Calculated properties

HSE06's gap, shifted by Allen-Heine-Cardona theory (r2SCAN) and a learned potential's expansion (of a structure that only it relaxed) run on chalcopyrite MgSiP2 finished: band gap at 300 K, with r2SCAN's phonons = 1.86 eV
PBEsol+DMFT at 600 K with a fixed double counting, paramagnetic run on NbNiB2 (space group Pnma, No. 62) finished: paramagnet's gap by DMFT = 0.0 eV, mass enhancement by DMFT = 1.18, electronic heat capacity coefficient γ by DMFT, per formula unit = 2.7 mJ/(mol K²), largest instantaneous local moment along one axis by DMFT = 1.68 μB, paramagnet's largest lasting local moment along one axis by DMFT = 0.08 μB
diffusion Monte Carlo on cohesion (with LDA's fixed nodes, against r2SCAN+rVV10) run on SbSeBr (space group Pnma) finished: correction by diffusion Monte Carlo to the cohesive energy = -0.14 eV per atom
a fit to the RPA's screening (on r2SCAN's bands) run on Mg2TeO5 (space group C2/c, No. 15) finished: inverse range of the screening = 1.42 Å⁻¹
r²SCAN run on BaAl2SiS6 (1-10) surface (space group P1, No. 1) finished: surface energy = 0.60 J/m²
r²SCAN run on NdCo12B6 (space group R-3m, No. 166) finished: density = 8.10 g/cm³, energy above competing phases = -2 meV/atom, states at Fermi level = 0.55 per eV per atom
r²SCAN run on CaCoRu2B2 (space group Cmmm, No. 65) (remark: the magnetic order is undecided) finished: largest atomic moment = 1.66 μB, magnetisation = 0.27 T, size of the spin polarisation at Fermi level = 41 %
r2SCAN+U run on Ca4MnO5 (space group I4/m) finished: shear modulus = 79 GPa, Young's modulus = 195 GPa
r²SCAN run on LiSiB (10-10) surface (space group P63mc, No. 186) finished: surface energy = 1.27 J/m²
r2SCAN+U fit to orders, Monte Carlo run on CrOF3 (space group P41, No. 76) finished: Curie temperature by the fit to orders = 16 K
r²SCAN run on Ca6N3I2F (space group P-3m1, No. 164) finished: magnetic moment = 0.00 μB per atom
r²SCAN run on Sr(OH)2 (space group Pnma), (001) surface finished: surface energy = 0.41 J/m²
r²SCAN run on Zr2Ni7 (space group C2/m, No. 12) finished: ratio of the density of states at the Fermi level to its mean on the emptier side = 1.285, mean density of states on the emptier side = 0.62 per eV per atom
r2SCAN+rVV10 run on La4N2Cl (space group R-3m, No. 166) finished: magnetic moment = 0.00 μB per atom
r²SCAN run on LiAu3In (space group Cm, No. 8) finished: volume = 17.4 Å³ per atom
HSE06 run on Y2CuS (space group Cmcm) finished: bulk modulus in HSE06 = 81.8 GPa, shear modulus in HSE06 = 35 GPa, Young's modulus in HSE06 = 91 GPa
r2SCAN+rVV10 run on BiInTe (001) surface (space group Pnma, No. 62) finished: surface energy = 0.40 J/m²
HSE06 run on Na2NiSn3O8 (space group R3m, No. 160) finished: largest atomic moment = 1.71 μB, magnetisation = 0.00 T, lead of parallel spins over the best other order = -3 meV per magnetic atom
HSE06 run on LiSrN (space group P42/mmc, No. 131) finished: calculated least direct gap = 1.74 eV
r²SCAN run on Hf2Zr3In3 (space group Immm, No. 71) finished: calculated band gap = 0.00 eV
PBEsol+DMFT at 600 K with J = 0 eV, paramagnetic run on double perovskite LiLa2MoO6, j: 0.0, double counting: following, bands: pbesol, kelvin: 600 finished: paramagnet's gap by DMFT = 0.0 eV, paramagnet's largest lasting local moment along one axis by DMFT = 0.73 μB, largest instantaneous local moment along one axis by DMFT = 1.53 μB
r²SCAN run on Li2MgZnN2 (space group R3m, No. 160) finished: bulk modulus = 116 GPa
r²SCAN run on Al3BC (space group P63/mmc, No. 194) finished: bulk modulus = 153 GPa
r²SCAN run on Cs2K(CO3)F (space group C2, No. 5) finished: magnetic moment = 0.00 μB per atom